Calculated properties

compound  symmetry  system  functional  result
CuGa5S8  P-42m  at 300 K  r²SCAN  a-axis lattice thermal conductivity 11 W/m·K; lattice thermal conductivity along the b axis 11 W/m·K; κ$_{ph}$ ∥ c 7.5 W/m·K
Ba2CdB6O12  R-3  -  r²SCAN  minimum boron–oxygen bond distance d$_{min}$ 1.32 angstrom; minimum cadmium–oxygen bond distance d$_{min}$ 2.32 angstrom; minimum barium–oxygen bond distance d$_{min}$ 2.77 angstrom
YAsS4  P-1  -  r2SCAN+rVV10  highest lattice vibrational frequency 466 1/cm; frequency of the highest longitudinal optical (LO) mode at the Γ point 466 1/cm; first moment of the normalized phonon density of states 220 1/cm; equivalent Debye temperature for the first phonon frequency moment 422 K; max. phononic bandgap width 69 1/cm; zero-point energy correction 40.9 meV per atom
SrPtIrO6  P312  -  r2SCAN and HSE06  clamped-ion dielectric permittivity ε(∞) 7.00; lattice contribution to the static dielectric constant 5.83; index of refraction 2.65; optical birefringence 0.993; reflectance in the transparent region below the gap 0.204; electronic polarisability 20.2 Å³ per formula unit